formula; case; functional; remark; result
hydroxylated α-cristobalite SiO2(101) (single silanols, 4.9 OH/nm²); band of the O-H stretch of weakly hydrogen-bonded OH bonded to Si (2 modes per cell) at the reacting site before the step O-HfCl3* + H2O → O-HfCl2(OH)* + HCl (earlier: HfCl4 binds at O-H and loses Cl as HCl), computational cell 1.6 nm² in area; rev-vdW-DF2; -; average length of the stretching bonds 0.974 Å
OH/H-terminated Si(100)-(2×1) (one of each per dimer, all OH on the same side of the dimer row); "band of the C-H stretch of CH2 bonded to C and N (the lower in wavenumber of 2 such; one mode per cell) at the reacting site after the step O-H* + Hf(NEtMe)4 → O-Hf(NEtMe)3* + HNEtMe, computational cell 1.2 nm² in area"; r²SCAN+rVV10; the product may have lower forms; "average length of the stretching bonds 1.103 Å; interatomic force constant along the bond axis, from the Cartesian Hessian 26.9 eV/Å²"